DFT results

1. wurtzite GaP in P63mc: r2SCAN+D3(BJ) elastic Debye temperature 446.1 K; vs experiment: GaP (F-43m): Debye temperature = 446 K (300 K)
2. RbO in F-43m: r2SCAN density of states within about 0.2 eV of the Fermi level 4.881 states/eV per atom, mean Fermi velocity 0.612 10⁵ m/s, energy relative to the P-62m structure 849.9 meV/atom
3. WMg in Cmmm, -3% (010) biaxial strain: WC density of states within about 0.2 eV of the Fermi level 0.553 states/eV per atom
4. PbSiGe2 in P-4m2, ε_biax = +1% in the (001) plane, all other strains zero: LDA density of states within about 0.2 eV of the Fermi level 0.047 states/eV per atom, energy relative to the unstrained cell 2.200 meV/atom, mean in-plane stress, positive in tension 1.388 GPa